DFT results

According to r2SCAN on r2SCAN+rVV10 geometries, a free-standing (101) film of 6 cation layers cut from tetragonal (P42/nmc) Hf0.5Zr0.5O2 (indexed on a 3.6 × 3.6 × 5.2 Å cell, Hf and Zr in alternate planes, bare, doped with 1 Ta for Hf and 1 N for O per 45 Å² cell, dopants in the outermost cation layer) (remark: the same calculation in r2SCAN+rVV10 missed its lab check; the doped film is only metastable; the doped film is only metastable with the dopants in the middle) has a Ta segregation energy relative to the central layer of the film, negative for favorable segregation of -0.433 eV per Ta.